Calculated properties

## vanadium manganese cobalt germanide V2Mn3CoGe2 (No. 160)
LDA results
remark: doubtful: it includes the strain energy of another functional's geometry
formation energy from the elements: -0.3 eV/atom

## SnGe4C (No. 8)
LAK results
average DOS within approximately ±0.2 eV of the Fermi level: 0.083 states/eV per atom

## wolframite-type indium niobate, uniaxial strain ε = +1% along [010]
GW (G₀W₀@HSE06) results
theoretical energy gap: 5.2 eV

## Sn3NbN (Pm-3m)
PBEsol results
average DOS within approximately ±0.2 eV of the Fermi level: 0.680 states/eV per atom